{"formula": "amorphous HfO₂ film surface with an areal OH density of 6.7/nm²", "case": "reaction HfCl4 → HfCl3* + Cl* at a full inhibitor layer of benzotriazole (bound by benzotriazole + OH* → C6H4N3* + H2O; 4.2 per nm²), less one molecule per cell,, 1.19 nm² supercell, gas pressure 10 Pa", "xc": "transition-state theory on ωB97M-V//r2SCAN+rVV10", "remark": "not checked against measurements; from a constrained structure, not a true saddle; one patch of a glass that a learned potential made; the top may be a constrained point on the way into the layer; with estimated vibrations", "Arrhenius activation energy of the reaction from the adsorbed state at 250 °C [eV]": 0.95, "log10 k_fwd (k_fwd in s⁻¹, adsorbed reactant) at 250 °C": 5.3, "log10 of the forward rate per site in s⁻¹ at 250 °C, ignoring the reverse reaction": 2.8}
{"formula": "bare TiN(100)", "case": "full inhibitor layer of (dimethylamino)dimethyl(octyl)silane (bound by SiMe2(nOct)(NMe2) → SiC12H28N* + ½ H2), 1.78 nm² cell, 1.1 molecules per nm²", "xc": "r2SCAN+rVV10", "remark": "this layer may not form", "electron work function [eV]": 2.48}